Calculated properties

An As_C center (next to 1 Si) in SnSi₄C₃Ge₂ [P3m1, #156] (1 of 9 replaced) was studied in DFT-PBEsol, where its N(E) within ~0.4 eV of E_F equals 0.221 states/eV per atom.

Within DFT (r2SCAN), Se substituting for S (next to 4 Cd and 2 Mg) in MgCdS2 [Pmmn] (1 in 16) is found to have a length of lattice vector a of 3.785 Å, a unit-cell parameter b of 5.346 Å, a cell length c of 7.598 Å, a mean dopant–neighbour distance over the 6 closest atoms of 2.741 Å and a change in average atomic volume of 0.943 %.

F substituting for O in Fe2O3 [R-3c] (16.7% F) was studied in DFT (r2SCAN), where its length of lattice vector a equals 5.146 Å, its cell length c equals 13.85 Å, its mean dopant–neighbour distance over the 4 closest atoms equals 2.202 Å and its change in average atomic volume equals 22.23 %.

The (101) surface plane of Zr₃PdZn₂ [P4/mmm, #123] (12.5 Å slab) was studied in hybrid DFT (HSE06), where its calculated electronic band gap equals 0.00 eV.